Formula	Symmetry	Method	Result
Ga₂AlZn₆V₃	C2/m, monoclinic	AM05	density of electronic states g(E) within roughly 0.4 eV on either side of the Fermi level 0.427 states/eV per atom
TaIrRhAl	R3m	AM05	density of electronic states g(E) within roughly 0.4 eV on either side of the Fermi level 0.891 states/eV per atom
ZnCu₃O₄	P4̄3m, cubic	MS-B86bl	density of electronic states g(E) within roughly 0.4 eV on either side of the Fermi level 0.945 states/eV per atom
ZrPt6Si4	P-6m2	PBEsol	density of electronic states g(E) within roughly 0.4 eV on either side of the Fermi level 0.354 states/eV per atom
Zn₂NiCo₃Sc₆	I4mm, tetragonal	N12	density of electronic states g(E) within roughly 0.4 eV on either side of the Fermi level 0.673 states/eV per atom; degree of spin polarisation around EF 2.40 %; largest on-site spin moment 0.377 Bohr magnetons; ΔE_mix vs. P4/mmm Sc₃Co₂Zn and P4/mmm Sc₃Ni₂Zn 2.632 meV per atom
AlB2-type magnesium diboride	-	r²SCAN+D4	density of electronic states g(E) within roughly 0.4 eV on either side of the Fermi level 0.218 states/eV per atom
Au6In	C2/m	PBEsol	density of electronic states g(E) within roughly 0.4 eV on either side of the Fermi level 0.293 states/eV per atom; isotropic shear modulus μ (Hill approximation) 22.67 GPa; polycrystalline Young's modulus (Hill) 64.85 GPa; highest phonon frequency at q = 0 for the cell used in the calculation 140.9 1/cm; Poisson's ratio (Hill) 0.430; longitudinal sound velocity vl (polycrystalline) 3.247 km/s
Ca3Hf2ZrSb6	Cm	SG4	density of electronic states g(E) within roughly 0.4 eV on either side of the Fermi level 0.335 states/eV per atom; ΔE_mix vs. R3m CaZrSb₂ and R3m CaHfSb₂ 0.053 meV per atom